Simulation summary

Sc3Mg2Zr3 [Immm] | DFT (r2SCAN) | shortest Zr–Zr distance 3.15 angstrom | nearest-neighbour bond length d(Sc–Mg) 3.18 angstrom | nearest-neighbour bond length d(Sc–Zr) 3.18 angstrom
C16H15AgClN3 [P-1] | hybrid DFT (HSE06) | calculated band gap 3.52 eV